Computed values

wurtzite CSi (hexagonal wurtzite as starting point) was studied in r2SCAN, where its total energy with respect to the P3m1 structure equals 3.86 meV per atom.